Simulation summary

PBEsol predicts that rhombohedral CaSnF4 (#166) has a volumetric mass density of 4.406 g/cc, a mean distance to the closest neighbouring atom of 2.378 angstrom, a unit cell dimension a of 3.973 angstrom, a unit cell dimension c of 19.42 angstrom and a mean bond length between the Ca site and its 8 nearest neighbours of 2.387 angstrom. PBEsol predicts that trigonal GaAlP2 (#156) has a volumetric mass density of 3.246 g/cc, a mean distance to the closest neighbouring atom of 2.359 angstrom, a unit cell dimension a of 3.847 angstrom, a unit cell dimension c of 19.00 angstrom and a mean bond length between the P site and its 4 nearest neighbours of 2.362 angstrom. PBEsol predicts that hexagonal manganese(II) sulfide (#194) has a volumetric mass density of 5.347 g/cc, a mean distance to the closest neighbouring atom of 2.383 angstrom, a unit cell dimension a of 3.310 angstrom, a unit cell dimension c of 5.693 angstrom and a mean bond length between the S site and its 6 nearest neighbours of 2.383 angstrom. As measured, MnS (α, cubic, Fm-3m) has a density of 4 g/cm³ (298 K). PBE gives monoclinic zinc metagermanate (#15) a volumetric mass density of 4.911 g/cc, a mean distance to the closest neighbouring atom of 1.813 angstrom, a unit cell dimension a of 10.24 angstrom, a unit-cell parameter b of 9.564 angstrom, a unit cell dimension c of 5.512 angstrom and a β angle of the conventional unit cell of 111.3 °. PBE gives trigonal ZrTaN2 (#164) a volumetric mass density of 10.65 g/cc, a mean distance to the closest neighbouring atom of 2.253 angstrom, a unit cell dimension a of 3.033 angstrom, a unit cell dimension c of 5.878 angstrom and a mean bond length between the Zr site and its 6 nearest neighbours of 2.356 angstrom. PBEsol gives cubic perovskite BZO (+2.4% uniaxial strain along [001]) a volumetric mass density of 6.152 g/cc, a mean distance to the closest neighbouring atom of 2.270 angstrom, a smallest first-neighbour distance of zirconium of 2.085 angstrom, a maximum distance from Zr to its first-shell neighbors of 2.146 angstrom and an average transverse strain of -0.473 %. As measured, unstrained BaZrO3 (cubic perovskite, Pm-3m) has a density of 6.23 g/cm³ (theoretical density). PBE gives hexagonal MgHgSe2 (#186) a volumetric mass density of 5.521 g/cc, a mean distance to the closest neighbouring atom of 2.632 angstrom, a unit cell dimension a of 4.355 angstrom, a unit cell dimension c of 14.02 angstrom and a mean bond length between the Hg site and its 4 nearest neighbours of 2.698 angstrom. PBEsol predicts that cubic CaTi2S4 (#227) has a volumetric mass density of 2.949 g/cc, a mean distance to the closest neighbouring atom of 2.504 angstrom, a unit cell dimension a of 10.60 angstrom and a shortest interatomic distance involving Ti of 2.490 angstrom. PBE+D3(BJ) gives orthorhombic CuRuPCl (#25) a volumetric mass density of 5.393 g/cc, a mean distance to the closest neighbouring atom of 2.320 angstrom, a unit cell dimension a of 3.478 angstrom, a unit-cell parameter b of 3.916 angstrom, a unit cell dimension c of 5.224 angstrom and a mean bond length between the Ru site and its 8 nearest neighbours of 2.511 angstrom. PBEsol predicts that tetragonal cesium tetrabromopalladate(II) (#123) has a volumetric mass density of 4.025 g/cc, a mean distance to the closest neighbouring atom of 2.782 angstrom, a unit cell dimension a of 7.679 angstrom, a unit cell dimension c of 4.840 angstrom and a mean bond length between the Cs site and its 8 nearest neighbours of 3.648 angstrom. PBE predicts that Ge3C (P63mc) has a volumetric mass density of 5.349 g/cc, a mean distance to the closest neighbouring atom of 2.146 angstrom, a unit cell dimension a of 3.657 angstrom, a unit cell dimension c of 12.32 angstrom and a mean bond length between the C site and its 4 nearest neighbours of 2.146 angstrom. PBE predicts that CsLiTa2O6 (Fm-3m) has a volumetric mass density of 7.481 g/cc, a mean distance to the closest neighbouring atom of 2.192 angstrom, a unit cell dimension a of 8.096 angstrom and a mean bond length between the Cs site and its 12 nearest neighbours of 2.863 angstrom. r2SCAN gives orthorhombic RuCo3PdSi10 (#44) a volumetric mass density of 5.426 g/cc, a mean distance to the closest neighbouring atom of 2.310 angstrom, a unit cell dimension a of 3.799 angstrom, a unit-cell parameter b of 5.547 angstrom, a unit cell dimension c of 19.32 angstrom and a mean bond length between the Pd site and its 8 nearest neighbours of 2.474 angstrom. PBEsol gives YSc3GaN5 (R3m) a volumetric mass density of 5.279 g/cc, a mean distance to the closest neighbouring atom of 2.238 angstrom, a unit cell dimension a of 3.201 angstrom, a unit cell dimension c of 38.67 angstrom and a mean bond length between the Ga site and its 6 nearest neighbours of 2.188 angstrom. r2SCAN predicts that monoclinic HfSnO4 (#8) has a volumetric mass density of 6.991 g/cc, a mean distance to the closest neighbouring atom of 1.989 angstrom, a unit cell dimension a of 13.02 angstrom, a unit-cell parameter b of 3.968 angstrom, a unit cell dimension c of 6.941 angstrom and a β angle of the conventional unit cell of 106.8 °. r2SCAN predicts that tetragonal Ba2TiZrO6 (#123) has a volumetric mass density of 6.130 g/cc, a mean distance to the closest neighbouring atom of 2.187 angstrom, a unit cell dimension a of 5.785 angstrom, a unit cell dimension c of 4.126 angstrom and a mean bond length between the Ba site and its 12 nearest neighbours of 2.901 angstrom. PBE+D3(BJ) gives orthorhombic AsAl2B3N6 (#38) a volumetric mass density of 3.092 g/cc, a mean distance to the closest neighbouring atom of 1.575 angstrom, a unit cell dimension a of 6.190 angstrom, a unit-cell parameter b of 2.780 angstrom, a unit cell dimension c of 15.31 angstrom and a mean bond length between the As site and its 3 nearest neighbours of 1.808 angstrom. PBEsol gives tetragonal Pb3Zr2Se7 (#139) a volumetric mass density of 6.823 g/cc, a mean distance to the closest neighbouring atom of 2.708 angstrom, a unit cell dimension a of 5.183 angstrom and a mean radius of the first coordination shell around the selenium site of 2.611 angstrom. PBEsol gives tetragonal PbTiO3 (P4mm) (remark: doubtful) a volumetric mass density of 7.998 g/cc and a unit cell dimension c of 4.189 angstrom. Measurements on it find a density of 8.014 g/cm³ (perovskite, from unit-cell volume) and a = 3.903, c = 4.152 Å (tetragonal perovskite). PBEsol predicts that monoclinic Ga3Al3N5Sb (#8) has a volumetric mass density of 5.018 g/cc, a mean distance to the closest neighbouring atom of 1.965 angstrom, a unit cell dimension a of 12.79 angstrom, a unit-cell parameter b of 3.215 angstrom, a unit cell dimension c of 8.022 angstrom and a β angle of the conventional unit cell of 104.8 °. PBEsol gives In3GaSb4 (Cm) a volumetric mass density of 5.659 g/cc, a mean distance to the closest neighbouring atom of 2.736 angstrom, a unit cell dimension a of 15.05 angstrom, a unit-cell parameter b of 4.537 angstrom, a unit cell dimension c of 7.865 angstrom and a β angle of the conventional unit cell of 100.0 °. PBE predicts that wurtzite boron phosphide has a volumetric mass density of 2.954 g/cc, a mean distance to the closest neighbouring atom of 1.963 angstrom, a unit cell dimension a of 3.198 angstrom, a unit cell dimension c of 5.303 angstrom and a mean bond length between the B site and its 4 nearest neighbours of 1.969 angstrom. In the lab, BP (sphalerite, F-43m) shows a density of 2.97 g/cm³ (theoretical (X-ray) density). PBEsol gives purple plague (Al2Au) a volumetric mass density of 7.672 g/cc, a mean distance to the closest neighbouring atom of 2.603 angstrom, a unit cell dimension a of 6.011 angstrom and a mean bond length between the Au site and its 8 nearest neighbours of 2.603 angstrom. Measurements on Al2Au (Fm-3m) find a density of 7.71 g/cm³ (fcc, X-ray density from lattice constant) and a = 6 Å (face-centred cubic). PBEsol predicts that monoclinic GaAl3N4 (#8) has a volumetric mass density of 4.013 g/cc, a mean distance to the closest neighbouring atom of 1.898 angstrom, a unit cell dimension a of 11.45 angstrom, a unit-cell parameter b of 3.130 angstrom, a unit cell dimension c of 5.417 angstrom and a β angle of the conventional unit cell of 118.2 °.